Simulation summary

r2SCAN meta-GGA predicts that FePdB2 [#74] (spins alternating (100) planes) has an electronic density of states near the Fermi level (within about 0.4 eV) of 0.460 states/eV per atom and a largest on-site spin moment of 1.331 μB.
LDA (VWN) gives W3VS8 [#187] an electronic density of states near the Fermi level (within about 0.4 eV) of 0.216 states/eV per atom, a spin polarization near the Fermi level of -2.32 % and a largest on-site spin moment of 0.261 μB.
TM gives ordered ZrCuSi0.75Ge0.25 [#6] (on the lattice of Zr4Ir4Si3Ge) an electronic density of states near the Fermi level (within about 0.4 eV) of 0.464 states/eV per atom.
DFT-LDA gives Y3TiCo8 [#160] an electronic density of states near the Fermi level (within about 0.4 eV) of 1.441 states/eV per atom and a largest on-site spin moment of 0.005 μB.
r2SCAN meta-GGA gives La2Fe17 [R-3m] (+1% biaxial strain in the (0001) plane) an electronic density of states near the Fermi level (within about 0.4 eV) of 0.693 states/eV per atom, a spin polarization near the Fermi level of -56.87 % and a largest on-site spin moment of 2.730 μB.
DFT (PBEsol) gives CrNi2Ga [#221] (remark: not the ground state) an electronic density of states near the Fermi level (within about 0.4 eV) of 0.932 states/eV per atom, a spin polarization near the Fermi level of 13.61 % and a largest on-site spin moment of 2.266 μB.
DFT-LDA predicts that Sc6Ru3Au2 [#71] has an electronic density of states near the Fermi level (within about 0.4 eV) of 0.500 states/eV per atom.
TM predicts that BiInSb2Te6 [#5] (Imm2 order with 42% unlike pairs) has an electronic density of states near the Fermi level (within about 0.4 eV) of 0.443 states/eV per atom.
DFT (PBEsol) predicts that Fe7Ru3PdNi3 [#99] (remark: doubtful) has an electronic density of states near the Fermi level (within about 0.4 eV) of 1.078 states/eV per atom, a spin polarization near the Fermi level of -16.11 % and a largest on-site spin moment of 2.746 μB.
DFT (PBEsol) predicts that Co3Pd8 [#12] has an electronic density of states near the Fermi level (within about 0.4 eV) of 1.215 states/eV per atom, a spin polarization near the Fermi level of -55.32 % and a largest on-site spin moment of 2.116 μB.
Measurements on FeSn2 (tetragonal, I4/mcm) find an ordered moment of 1.6 μB (for Fe, neutron diffraction). r2SCAN meta-GGA gives FeSn2 [#70] (spins ferromagnetic) an electronic density of states near the Fermi level (within about 0.4 eV) of 0.473 states/eV per atom, a spin polarization near the Fermi level of -17.28 % and a largest on-site spin moment of 2.387 μB.
HSE06 hybrid DFT predicts that Zr [Fm-3m] has an electronic density of states near the Fermi level (within about 0.4 eV) of 1.184 states/eV per atom.